Simulation summary

Calculations on PbHfSe3 [P-1] with HSE06 yield a density of 7.008 g/cm³, a mean distance to the nearest neighbour of 2.709 Å, a lattice constant a of 6.554 Å, a lattice constant b of 6.905 Å and a lattice constant c of 7.453 Å.

Calculations on Hg₄STe₃ [#156] with r2SCAN+D3(BJ) yield an energy of formation of -0.16 eV per atom.

With SCAN+rVV10, we obtain for Zr2PtNiGe2 [R3m] a mean electron mass of 1.20 electron masses.

With MS-B86bl, we obtain for Ni₂ReTi₃ [#123] a volume of 14.0 Å³ per atom.

Calculations on H₄S₃SeSr₂ [#8] (-3% [001] uniaxial strain, lateral dimensions fixed) with GW (G0W0@r2SCAN) yield a theoretical band gap of 5.41 eV.

Calculations on ZrTi2SSe5 [P3m1] with LDA yield a density of states within about 0.2 eV of the Fermi level of 0.255 states/eV per atom.

Calculations on InGa2BP4 [Pm] with r2SCAN yield an energy of formation of -0.24 eV per atom.

With PET-OMat-S (machine-learned potential), we obtain for Ag₄Ba₃Se₆Sr [#8] ((100) biaxial strain, ε = -0.5%) a lowest optical phonon at the zone centre (negative if imaginary) of 35.00 cm⁻¹.

Calculations on CSi₃Sn [#8] with PBEsol yield a bulk modulus of 100 GPa.

With LDA, we obtain for PbTi₂ [#194] (remark: doubtful: the average over energy may be far from the value at the Fermi level itself, and can even change the other way) a density of states within about 0.2 eV of the Fermi level of 0.771 states/eV per atom.

Calculations on CdSe₃TeZn₃ [#156] (+0.75% uniaxial strain parallel to [112̄0]) with SevenNet-0 (machine-learned potential) yield a lowest optical phonon at the zone centre (negative if imaginary) of 22.44 cm⁻¹.

Calculations on MgPd₂Zr [#225] with r2SCAN (remark: doubtful) yield a mean Fermi velocity of 5.910 10⁵ m/s.